Crystal; Space group; Case; Theory; Remark; Threshold energy hν for an absorption coefficient of 1 per micron [eV]
Ti₃Zn₂O₈; P1̄, no. 2; gap: G0W0, wavelength: 589, thickness: 500; r2SCAN with independent particles and G0W0's gap, where absorption reaches 1 per μm; -; 5.13
Cu₂K₂SeS; P6̄m2, no. 187; -; r2SCAN+rVV10 with independent particles and HSE06's gap, where absorption reaches 1 per μm; -; 1.39
CaTi2O5; Pbam; gap: own, wavelength: 589, thickness: 500; r2SCAN with independent particles and r2SCANh's gap, where absorption reaches 1 per μm; by direct transitions alone, 0.10 eV above the indirect gap; 4.11
MoHg₂O₄; P2₁/c, no. 14; -; r2SCAN with independent particles and HSE06's gap, where absorption reaches 1 per μm; by direct transitions alone, 0.08 eV above the indirect gap; 3.54
Zr₁₂O₂₃; P1, no. 1; gap: G0W0, wavelength: 230, thickness: 500; r2SCAN with independent particles and G0W0's gap, where absorption reaches 1 per μm; by direct transitions alone, 0.13 eV above the indirect gap; 2.63
Ca₁₁Li₂Si₄S₁₄; P3̄m1, no. 164; -; r2SCAN+rVV10 with independent particles and HSE06's gap, where absorption reaches 1 per μm; -; 1.66
TiHfBi₂O₇; Imma, no. 74; -; r2SCAN with independent particles and HSE06's gap, where absorption reaches 1 per μm; -; 3.94
Ta₂CaO₆; P3̄1m, no. 162; gap: HSE06, wavelength: 589, thickness: 500; r2SCAN with independent particles and HSE06's gap, where absorption reaches 1 per μm; by direct transitions alone, 0.05 eV above the indirect gap; 5.91
LaSn3NbW3O16; P1; -; r2SCAN with independent particles and HSE06's gap, where absorption reaches 1 per μm; by direct transitions alone, 0.11 eV above the indirect gap; 3.71
Al₂Te₃; Imm2, no. 44; -; r2SCAN+rVV10 with independent particles and HSE06's gap, where absorption reaches 1 per μm; 0.46 eV above the gap; 2.15
Nb₂I₅Br; Pmmn, no. 59; gap: HSE06, wavelength: 589, thickness: 30; r2SCAN+rVV10 with independent particles and HSE06's gap, where absorption reaches 1 per μm; by direct transitions alone, 0.18 eV above the indirect gap; 1.35
Si₂O₃; R3̄c, no. 167; gap: HSE06, wavelength: 589, thickness: 500; r2SCAN with independent particles and HSE06's gap, where absorption reaches 1 per μm; by direct transitions alone, 0.07 eV above the indirect gap; 5.75